First-principles data

With RPBE + transition-state theory with r²SCAN vibrations, we obtain for a surface Mo vacancy on C11b MoSi2(103) with Mo/Si termination (without surface reconstruction) (remark: the same calculation in r2SCAN missed its lab check on pure metals' adatoms; uses lower magnetic states in which it wasn't relaxed; this ideal face wouldn't be stable in equilibrium) a log10 D of the defect itself, not weighted by its concentration, in cm²/s at 300 °C along [010] of -22.1.